Computed values

Calculations on Ti3SnO8 in Cmmm with DFT-r2SCAN yield a calculated band gap of 2.18 eV.

With DFT-HSE06, we obtain for Ca2Sb2O7 in Imma a calculated band gap of 3.75 eV. Measurements on it find a band gap of 4.02 eV.

With DFT-HSE06, we obtain for thortveitite-type cadmium diarsenate a calculated band gap of 3.69 eV.

With DFT-HSE06, we obtain for BaBi3Fe3TiO12 in No. 1 a calculated band gap of 3.35 eV.

Calculations on PbMg7Zn16S24 in No. 6 with DD-RSH-CAM with spin-orbit coupling yield a calculated band gap of 3.39 eV.

With DFT-HSE06, we obtain for half-Heusler titanium nickel stannide a calculated band gap of 0.61 eV.

With DFT-HSE06, we obtain for Ba7MgTa32O88 in No. 149 a calculated band gap of 4.98 eV.

With DD-r²SCANH with spin-orbit coupling, we obtain for K2Hg3Ge2Se8 in Aea2 a calculated band gap of 2.00 eV.